Within DFT (LDA), the (100) surface of Pt3Au2Cu4 (C2/m) (8.0 Å film) is found to have a computed electronic band gap of 0.00 eV. Hf5TaFe4(110) (#123) (4.4 Å film) was studied in DFT-PBEsol, where its nearest-neighbor distance averaged over all atoms equals 2.493 Å, its film thickness t from the outermost nuclear positions equals 2.279 Å and its shortest interatomic distance equals 2.457 Å. Within r2SCAN+rVV10, Y2Ni3Cu (#194) is found to have an enthalpy of formation of -0.33 eV atom⁻¹. Within DFT-PBEsol, a (11-20) thin film of In2CoNiSb2 (about 9 Å thick ({110} on the underlying cubic axes), with Au for the outermost Co) is found to have a nearest-neighbor distance averaged over all atoms of 2.610 Å, an out-of-plane distance between the outermost atoms of 7.154 Å and a separation between a replacement atom and the closest atom in the rest of the thin film of 2.779 Å. Pt4Ni4Ga (#139) was studied in DFT-PBEsol (remark: without LO-TO splitting), where its maximum zone-center phonon frequency (no LO-TO splitting) equals 252 cm-1. The point defect Mn_Ti in TiFe4Au (#216) (1 in 4) was studied in DFT (LDA) (remark: doubtful), where its electronic density of states near the Fermi level (within about 0.4 eV) equals 1.170 states/eV per atom, its spin polarisation near the Fermi level equals -18.73 %, its net spin magnetisation per cell equals 31.59 μ_B and its maximum local spin moment equals 3.167 μ_B. The point defect Bi_Pb in Y3PbC (#221) (1 in 8) was studied in DFT (LDA) (remark: doubtful: it includes the strain energy of another functional's geometry), where its ΔE_sub equals -0.02 eV. Pb substituting for Sr in Sr2AuBiO6 (C2/m) (1 in 10) was studied in DFT (r2SCAN), where its ΔE_sub equals 4.25 eV.